Crystal, Space group, Method, Remark, Highest zone-center phonon frequency [cm⁻¹]
orthorhombic YAgSi, Pnma, PET-MAD-S 1.6 (machine-learned potential), without LO-TO splitting, 292
tetragonal Zr3Co2Cu, P4/mmm, MACE-MPA-0 (machine-learned potential), without LO-TO splitting, 172
monoclinic Ta3W2Mo, P2/m, EAM (force field), without LO-TO splitting, 234
cubic AuAg3In8, Pm-3m, SevenNet-0 (machine-learned potential), without LO-TO splitting, 128
triclinic CuAsO2, P-1, rVV10, without LO-TO splitting, 700
TaCoNiAl, F-43m, EAM (force field), without LO-TO splitting, 275
tetragonal Ag9Cu, P4/mmm, EAM (force field), without LO-TO splitting, 197
monoclinic HfPtS3Se, Pm, PET-OMAD-S+D3(BJ) (machine-learned potential), doubtful: it relaxed to a cell whose proportions differ from the given one's by over 8%; without LO-TO splitting, 388
Nb2V3Al, P63/mmc, GGA-PBEsol, without LO-TO splitting, 421
hexagonal SrHOI, P6_3mc, MACE-MPA-0 (machine-learned potential), without LO-TO splitting, 3590
BaOsF6, R-3, GGA-PBEsol, without LO-TO splitting, 617
tetragonal SrIr2Si2, P4/nmm, GGA-PBEsol, without LO-TO splitting, 402
hexagonal Hf2GeN, P6_3/mmc, PET-MAD-S 1.6 (machine-learned potential), without LO-TO splitting, 500
monoclinic CuMnBiSe3, P2_1/m, MACE-MPA-0 (machine-learned potential), not the ground state; without LO-TO splitting, 188
tetragonal NbRhPtCu, I-4m2, GGA-PBEsol, without LO-TO splitting, 208
rhombohedral Cu2SnCl6, R-3, rVV10, without LO-TO splitting, 268
orthorhombic Zr3N2, Immm, PET-OMAD-S (machine-learned potential), without LO-TO splitting, 532
rhombohedral Ti2Nb2C3N, R-3m, SevenNet-0 (machine-learned potential), without LO-TO splitting, 623
orthorhombic YTeBr, Pmmn, rVV10, without LO-TO splitting, 190
tetragonal HfRh2Al5, I4/mmm, PET-MAD-S 1.6 (machine-learned potential), without LO-TO splitting, 360
Ag2Nb3Se6Te, Amm2, GGA-PBEsol, without LO-TO splitting, 339
rhombohedral IrPtTe6, R-3, GGA-PBEsol, without LO-TO splitting, 192
cubic MnRu2As, Fm-3m, PET-OMat-S (machine-learned potential), without LO-TO splitting, 247
CsPdBr3, C2/m, PET-OMat-S (machine-learned potential), without LO-TO splitting, 250
tetragonal WMn2Ga, P4/mmm, PET-OMat-S (machine-learned potential), without LO-TO splitting, 285
orthorhombic HfAuN, Pmmn, GGA-PBEsol, without LO-TO splitting, 670
trigonal CsRbCd2P2, P-3m1, PET-MAD-S 1.6 (machine-learned potential), without LO-TO splitting, 258
monoclinic Pd7Al3, C2/m, GGA-PBEsol, without LO-TO splitting, 317
tetragonal V5WRu4, P4/mmm, SevenNet-l3i5 (machine-learned potential), without LO-TO splitting, 296
Ag6InAl, R-3, GGA-PBEsol, without LO-TO splitting, 231
monoclinic FePt2Ni6, C2/m, EAM (force field), without LO-TO splitting, 290
tetragonal ScMnPt2, I4/mmm, GGA-PBEsol, without LO-TO splitting, 270